crystal & space group & theory & result \\
\hline
TlCaMoCl6 & P-31c & r2SCAN+U+rVV10 & absolute value of the spin moment μS at the Mo site (SOC included) 2.16 μ_B \\
Mn2BaTl3F9 & No. 164 & r2SCAN+U & absolute value of the spin moment μS at the Mn site (SOC included) 4.18 μ_B \\
Ag2PbIrCl8 & P2/m & r2SCAN+rVV10 & absolute value of the spin moment μS at the Ir site (SOC included) 0.08 μ_B; total spin moment (SOC included) 0.33 μB per formula unit \\
PtCs2O2 & No. 139 & r2SCAN+rVV10 & absolute value of the spin moment μS at the Pt site (SOC included) 0.67 μ_B; absolute value of the spin moment μS at the O site (SOC included) 0.44 μ_B \\
NiRe2O8 & C2/m & r2SCAN+U+rVV10 & absolute value of the spin moment μS at the Ni site (SOC included) 1.72 μ_B; total spin moment (SOC included) 2.00 μB per formula unit \\
Hf3Co2Au3 & P-62m & r²SCAN & absolute value of the spin moment μS at the Co site (SOC included) 0.73 μ_B \\
MnCuYTe3 & No. 63 & r2SCAN+rVV10 & absolute value of the spin moment μS at the Mn site (SOC included) 4.26 μ_B \\
FeSc6Sb2 & No. 189 & r²SCAN & absolute value of the spin moment μS at the Fe site (SOC included) 2.37 μ_B; total spin moment (SOC included) 0.76 μB per formula unit \\
SrCoIrAs2 & I-4m2 & r²SCAN & absolute value of the spin moment μS at the Co site (SOC included) 1.37 μ_B \\
Ir5CoSc6 & No. 65 & r²SCAN & absolute value of the spin moment μS at the Co site (SOC included) 1.36 μ_B; total spin moment (SOC included) 0.30 μB per formula unit \\
Tl2ReF7 & C2/c & r²SCAN & absolute value of the spin moment μS at the Re site (SOC included) 0.95 μ_B; total spin moment (SOC included) 1.96 μB per formula unit \\
PtMn4Zr5 & No. 123 & r²SCAN & absolute value of the spin moment μS at the Mn site (SOC included) 3.56 μ_B \\
TaCrO4 & No. 60 & r2SCAN+U & absolute value of the spin moment μS at the Cr site (SOC included) 2.46 μ_B \\
CrBiF5 & No. 15 & r2SCAN+U & absolute value of the spin moment μS at the Cr site (SOC included) 3.08 μ_B \\
IrFeSrAs2 & No. 119 & r²SCAN & absolute value of the spin moment μS at the Fe site (SOC included) 2.84 μ_B \\
PdTl2F4 & No. 139 & r²SCAN & absolute value of the spin moment μS at the Pd site (SOC included) 1.25 μ_B \\
CoCa2SbO6 & No. 11 & r2SCAN+U & absolute value of the spin moment μS at the Co site (SOC included) 2.96 μ_B \\
SrFeCmO4 & No. 107 & r2SCAN+U & absolute value of the spin moment μS at the Fe site (SOC included) 3.85 μ_B; size of the spin moment μS per curium atom with spin-orbit interaction included 6.20 μ_B \\
UIn2Br4F2 & No. 12 & r2SCAN+rVV10 & absolute value of the spin moment μS at the U site (SOC included) 1.48 μ_B; total spin moment (SOC included) 1.90 μB per formula unit \\
PuOsGeH2 & Cmcm & r²SCAN & absolute value of the spin moment μS at the Pu site (SOC included) 4.12 μ_B \\
SnV2Ta & No. 123 & r²SCAN & absolute value of the spin moment μS at the V site (SOC included) 1.40 μ_B \\
Cm4NiRh3 & No. 25 & r²SCAN & size of the spin moment μS per curium atom with spin-orbit interaction included 6.59 μ_B \\
IrRh2Sr2 & No. 71 & r²SCAN & absolute value of the spin moment μS at the Rh site (SOC included) 0.52 μ_B; absolute value of the spin moment μS at the Ir site (SOC included) 0.47 μ_B \\
IrPaNiO6 & No. 102 & r2SCAN+U & absolute value of the spin moment μS at the Ni site (SOC included) 1.67 μ_B; absolute value of the spin moment μS at the Ir site (SOC included) 0.71 μ_B \\
MnIF2 & No. 12 & r2SCAN+U+rVV10 & absolute value of the spin moment μS at the Mn site (SOC included) 4.27 μ_B; total spin moment (SOC included) 5.00 μB per formula unit \\
Pt2Co & No. 71 & r²SCAN & absolute value of the spin moment μS at the Co site (SOC included) 2.19 μ_B; absolute value of the spin moment μS at the Pt site (SOC included) 0.33 μ_B; total spin moment (SOC included) 2.69 μB per formula unit \\
FeIrPd & P4/nmm & r²SCAN & absolute value of the spin moment μS at the Fe site (SOC included) 3.24 μ_B \\
NpMgBa2O6 & No. 225 & r2SCAN+U & absolute value of the spin moment μS at the Np site (SOC included) 0.97 μ_B \\
AmCaBa2O6 & No. 14 & r²SCAN & absolute value of the spin moment μS at the Am site (SOC included) 2.93 μ_B; total spin moment (SOC included) 2.87 μB per formula unit \\
Ce2AmBi3 & P-3m1 & r2SCAN+rVV10 & absolute value of the spin moment μS at the Ce site (SOC included) 0.89 μ_B; absolute value of the spin moment μS at the Am site (SOC included) 6.21 μ_B; total spin moment (SOC included) 8.10 μB per formula unit \\
Pd2Cm2O7 & No. 227 & r²SCAN & size of the spin moment μS per curium atom with spin-orbit interaction included 6.02 μ_B \\
SnMnAgSe4 & No. 74 & r²SCAN & absolute value of the spin moment μS at the Mn site (SOC included) 3.97 μ_B; total spin moment (SOC included) 3.93 μB per formula unit \\